Simulation summary

| Formula | Symmetry | Theory | Average distance d$_{avg}$ from Al to the 2 nearest atoms [angstrom] |
|---|---|---|---|
| Al$_{3}$GaAs$_{2}$N$_{2}$ | Fmm2 | DFT (PBEsol) | 1.968 |